We ran DFT (r2SCAN) on Mn4AlSnC2 (space group P-6m2) (remark: not the ground state; doubtful) and found that its lowest q = 0 optical phonon frequency ν_opt (minus sign if imaginary) is 68.42 cm⁻¹.